| crystal | method | remark | static dielectric constant |
|---|---|---|---|
| Hf-Zr-Ta-O glass (cation ratio Hf:Zr:Ta = 50:38:12) | r2SCAN meta-GGA | a learned potential made the glass | 21.0 |
| amorphous Ga74Sn26 oxide | r2SCAN meta-GGA | a learned potential made the glass | 13.7 |
| amorphous Hf51Al29Zr20 oxide | r2SCAN meta-GGA | a learned potential made the glass | 17.2 |
| amorphous Al55Ga33W12 oxide | r2SCAN meta-GGA | a learned potential made the glass | 10.1 |